First-principles data

Crystal & Symmetry & Case & Method & Remark & IP [eV] \\
\hline
Pt2Se3Te & P3m1 & sheet, 1 layer & DFT (r2SCAN) & doubtful & 5.2 \\
tetragonal RbNaClI & P4mm, no. 99 & (110) surface plane, 6.5 Å thick film & SCAN & - & 6.2 \\